{"formula": "hydroxylated α-cristobalite SiO2(101) (single silanols, 4.9 OH/nm²)", "case": "band of the symmetric Ru-C stretch of C bonded to O and Ru (one mode per cell) at the reacting site after the step O-H* + RuCpEt(CO)2 → O-Ru(C5H5)(CO)2* + C2H6, 1.6 nm² surface cell", "xc": "PBEsol", "remark": "not checked against measurements; the product may have lower forms; less sure, as it couples to atoms that were held", "IR band intensity per simulation cell (electric field along the surface normal) [km/mol]": 0.0}